Computed values

LaAlPb$_{2}$ (space group P-3m1, #164) by SevenNet-0 (machine-learned potential) => K$_{0}$ 41 GPa
HgZn2S3 (space group P21) by PBEsol (remark: doubtful: it relaxed to a cell whose proportions differ from the given one's by over 8%) => K$_{0}$ 71 GPa
Rb$_{3}$Ag$_{3}$As$_{2}$ (space group R-3m, #166) by HSE06 => K$_{0}$ 21 GPa
CsKSSe (space group P3m1, #156) by r²SCAN => K$_{0}$ 16 GPa